Calculated properties

compound & symmetry & theory & E$_{form}$ [eV atom⁻¹] \\
\hline
URhSi & Pnma & r2SCAN meta-GGA & -0.80 \\